With PBEsol, we obtain for the band of the O-H stretch of hydrogen-bonded OH bonded to Hf and two La (one mode per cell) at the reacting site before the step O-HfCl3* + H2O → O-HfCl2(OH)* + HCl (earlier: HfCl4 binds at O-H and loses Cl as HCl) on hexagonal La2O3(0001) hydroxylated to 10.0 OH groups per nm² (1.2 nm² cell) (remark: not checked against measurements; one of several forms of this termination; rough, from few k-points) an in-plane infrared intensity Ix + Iy per cell of 2300 km/mol. Calculations on polar orthorhombic (Pca21) Hf0.25Zr0.75O2 with Si on 6.25% of the cation sites (stress-free, one quasi-random Zr23Hf7Si2O64 cell, uniform polarization reversal through the tetragonal structure) with r²SCAN+rVV10 (remark: not checked against measurements; a more distorted form of the stress-free polar phase is lower) yield a relative energy of the reversed state (initial state = 0, dopants not redistributed) of 14.7 meV per formula unit and a Ps = ΔP/2 along the c axis of 40.0 μC/cm2. Calculations on an O atom (bonded to 2 Ga and 1 Zn; 2.92 Å from the defect) at an O vacancy with one H 3.5 Å away (charge -1; as H on metal; the missing O was bonded to 2 Ga and 1 Zn; the metals nearest to the vacant site are Ga at 1.3 Å, Ga at 1.8 Å, Zn at 2.1 Å, Ga at 3.2 Å and Ga at 3.5 Å) in amorphous ternary oxide containing gallium and zinc in a mole ratio of 2 to 1 with r2SCAN (remark: not checked against measurements; a learned potential made the glass; metals trap two of the electrons; without the cell's charged background, about 0.2 eV higher per unit of positive charge; with the core hole its sign may differ) yield an O 1s binding energy shift in the initial-state approximation, relative to the O mean in the pristine film of -0.34 eV and an initial-state oxygen 1s core-electron binding energy minus that of the same atom without the defect of -0.02 eV. With PBEsol ΔSCF on r²SCAN geometries, we obtain for the Zn_In–Sn_In pair in cubic indium(III) oxide (charge 0, on the In site with 6 O at 2.13 to 2.23 Å and the In site with 6 O at 2.18 Å, atom: Sn with 6 O at 2.05 to 2.11 Å, part of the defect) (remark: such values missed their lab check, which had only other elements) a Sn 3d binding energy minus that of tin substituting for indium in charge state +1 of -0.47 eV. Calculations on atomic H adsorbed on Mo(110) precovered with 1.1 PhMe per nm² (1.75 nm² cell) with optB88-vdW//rev-vdW-DF2 (remark: the same calculation in rev-vdW-DF2 missed its lab check on clean surfaces; the clean surface's cell may differ in width) yield a ΔE_ads relative to the clean surface (positive = weaker adsorption) of -0.01 eV. With binary-encounter-Bethe (BEB) theory on G0W0 levels//ωB97X-D3(BJ), we obtain for gaseous Rh(PF3)4 (name: tetrakis(trifluorophosphine)rhodium) (remark: not checked against measurements) a total EI cross section (50 eV) of 23.9 Å², a total EI cross section (70 eV) of 27.6 Å², a total EI cross section (100 eV) of 29.1 Å², a total EI cross section (200 eV) of 26.1 Å², a total EI cross section (500 eV) of 17.0 Å² and a total EI cross section (1000 eV) of 10.7 Å². Calculations on an O atom (in C4H8O; bonded to C, and to Ti of the surface; accepting an H bond from O) of reacted butanal (turned into C4H9O2 (with OH from the slab, on Ti)) on hydroxylated anatase TiO2(001) surface (4.7 terminal OH/nm²) (coverage 0.78 per nm²) with HSE06 ΔSCF on r²SCAN+rVV10 geometries (remark: not checked against measurements; the real surface's full reconstruction is left out; other products may be lower) yield a core-level O 1s binding-energy shift (relative to O bonded to C in gaseous butanal) of -1.35 eV. Calculations on the band of the O-H stretch of hydrogen-bonded OH bonded to two Hf (the 2nd highest in wavenumber of 3 such; one mode per cell) at the reacting site after the step O-H* + TiCl4 → O-TiCl3* + HCl on hydroxylated m-HfO2(-111) with 2.3 terminal and 2.3 bridging OH groups per nm² (1.3 nm² cell) with r²SCAN+rVV10 (remark: the product may have lower forms) yield a bond length averaged over the stretching bonds of 0.990 Å, a Cartesian force constant of the bonded pair projected onto the bond axis of 36.7 eV/Å² and a hydrogen-bonding distance r(H···O) of 1.79 Å. Calculations on a surface Ru atom (bonded to 6 Al and 4 Ru, and to C of the adsorbate; 0.1 Å above the adsorbate-free surface's top heavy atom) beside intact adsorbed NiCp2 on clean (110)-oriented RuAl surface (coverage 1.00 per nm²) with RPBE ΔSCF on r²SCAN+rVV10 geometries (remark: its lab check passed, but had no case like this; partly dissociated, with a bond stretched by over 18%) yield a Ru 3d5/2 relative binding energy (substrate line set to zero) of 0.09 eV. Calculations on Si_Mo–V_Mo defect complex in MoSi2 (molybdenum disilicide) in I4/mmm, tetragonal with RPBE + transition-state theory with r²SCAN vibrations (remark: the same calculation in r2SCAN missed its lab check on diffusion in compounds; a lower path may exist) yield a base-10 logarithm of the c-axis defect diffusivity in cm²/s at 300 °C of -51.4. With binary-encounter-Bethe (BEB) theory on G0W0 levels//ωB97X-D3(BJ), we obtain for gaseous Sn(OMe)4 (name: tetramethoxotin) (remark: this method missed its lab check) a peak total electron-impact ionisation cross-section of 22.6 Å². Calculations on an O vacancy (4.0 Å into the orthorhombic Hf0.5Zr0.5O2 from the electrode's outer plane that the polarization points away from; nearest its centre are Zr at 2.1 Å, Hf at 2.2 Å and Hf at 2.3 Å) in a stack of TiN(111)/o-Hf0.5Zr0.5O2/TiN(111) capacitor with 5.6 excess O atoms/nm² with PBEsol on r²SCAN geometries (remark: atoms' shifts narrowly missed their lab check; one small model of the interface; the oxide has a head-to-head domain wall) yield an initial-state O 1s BE with the defect minus that without it, for one atom 2.6 Å from the defect center of 0.13 eV, a defect-induced initial-state O 1s binding-energy shift averaged over 3 atoms 2.7 Å from the defect center of 0.05 eV, an initial-state O 1s BE with the defect minus that without it, for one atom 3.0 Å from the defect center of 0.03 eV, an initial-state O 1s BE with the defect minus that without it, for one atom 3.3 Å from the defect center of 0.01 eV, a defect-induced initial-state O 1s binding-energy shift averaged over 3 atoms 3.4 Å from the defect center of -0.04 eV and a defect-induced initial-state O 1s binding-energy shift averaged over 2 atoms 3.6 Å from the defect center of 0.01 eV.